DFT results

r2SCAN meta-GGA predicts that Pb replacing Ge or Si at the interface between Ge and the Si(110) substrate (0.8×10¹⁴ per cm²) has a solute segregation energy ΔE_seg referenced to a bulk-like site in Si of 0.00 eV, a solute segregation energy ΔE_seg referenced to a bulk-like site in Ge of -0.02 eV and a band offset shift (Ge − Si) of -0.01 eV.

HSE06 hybrid DFT gives W_Ti substitutional defect at the Si₀.₅Ge₀.₅(001)/C49-TiSi₂(010) interface (1.62×10¹⁴ per cm²) (remark: an idealized interface; the same calculation in r2SCAN failed its lab check) an E_interface − E_bulk(C49-TiSi₂) of the dopant of -0.88 eV and an n-SBH shift relative to the undoped interface of -0.06 eV.

r2SCAN meta-GGA gives GaAs on Ge(110) with B incorporated on Ge sites at the interface (1.46×10¹⁴ per cm²) a solute segregation energy ΔE_seg referenced to a bulk-like site in Ge of 0.04 eV.

HSE06 hybrid DFT gives Se_Si at the MoSi₂(001)/Si(110) interface (1.59×10¹⁴ per cm²) (remark: the contact is strongly strained; the reference site may not be converged; an idealized interface; the same calculation in r2SCAN failed its lab check) a solute segregation energy ΔE_seg referenced to a bulk-like site in Si of -1.68 eV, an interfacial segregation energy relative to bulk MoSi₂ of -1.61 eV and a partitioning energy (bulk MoSi₂ minus bulk Si) of -0.08 eV.

HSE06 hybrid DFT gives Al in place of Ge or Si at the interface of Ge on Si0.25Ge0.75(001) (1.59×10¹⁴ per cm²) (remark: the alloy is an ordered stand-in) an interfacial segregation energy relative to bulk Si₀.₂₅Ge₀.₇₅ of -0.12 eV, a solute segregation energy ΔE_seg referenced to a bulk-like site in Ge of 0.03 eV and a dopant energy in bulk Ge relative to bulk Si₀.₂₅Ge₀.₇₅ of -0.15 eV.

HSE06 hybrid DFT gives chlorine interstitial at the interface between CoSi₂(001) and Si₀.₅Ge₀.₅(001) (1.62×10¹⁴ per cm²) (remark: the contact is strongly strained; a lone dopant may differ; an idealized interface; the same calculation in r2SCAN failed its lab check) an interfacial segregation energy relative to bulk Si₀.₅Ge₀.₅ of -1.20 eV, an interfacial segregation energy relative to bulk CoSi₂ of -1.90 eV and a partitioning energy (bulk CoSi₂ minus bulk Si₀.₅Ge₀.₅) of 0.70 eV.

r2SCAN meta-GGA predicts that As in place of Si at the interface of ZrSi2(010) on Si(001) (1.69×10¹⁴ per cm²) (remark: the contact is strongly strained; an idealized interface; this method failed its lab check) has a solute segregation energy ΔE_seg referenced to a bulk-like site in Si of -0.64 eV, an interfacial segregation energy relative to bulk ZrSi₂ of 0.20 eV and a partitioning energy (bulk ZrSi₂ minus bulk Si) of -0.84 eV.

r2SCAN meta-GGA predicts that the fluorine interstitial at the interface between Al₀.₂₅Ga₀.₇₅As and the GaAs(001) substrate (1.56×10¹⁴ per cm²) has an interfacial segregation energy relative to bulk GaAs of -0.61 eV, an interfacial segregation energy relative to bulk Al₀.₂₅Ga₀.₇₅As of -0.03 eV and a partitioning energy (bulk Al₀.₂₅Ga₀.₇₅As minus bulk GaAs) of -0.57 eV.